Q: What does r²SCAN-D4//ωB97X-D3(BJ) give for gaseous MoO2(acac)2 (name: bis(acetylacetonato)dioxomolybdenum) (remark: not checked against measurements)?
A: The vertical ionization energy is 8.33 eV, the adiabatic ionization energy is 8.04 eV, the vertical electron affinity is 0.88 eV, the adiabatic electron affinity is 1.15 eV and the anion vertical detachment energy is 1.60 eV.